First-principles data

r2SCAN molecular dynamics predicts that the recoil ejection of Cl from the surface of initially clean Mo(100) surface with Cl at a coverage of 10.1 × 10¹⁴ cm⁻² (chlorine at the very top of the slab, attached through 2 Cl–Mo bonds, recoiling perpendicularly outward, 0 K, 0.79 nm² cell) (remark: this method missed its lab check on differences between elements' cohesive energies; the fragment may still share charge with the slab where its flight was stopped; from the kinematics of one elastic head-on hit from behind, so not a sputtering threshold) has a minimum He projectile energy E_min for the threshold recoil of 10.4 eV, a minimum Ne projectile energy E_min for the threshold recoil of 4.10 eV, a minimum Ar projectile energy E_min for the threshold recoil of 3.81 eV, a minimum Kr projectile energy E_min for the threshold recoil of 4.54 eV, a minimum Xe projectile energy E_min for the threshold recoil of 5.66 eV and a critical electron-beam energy for recoil ejection of 58.0 keV.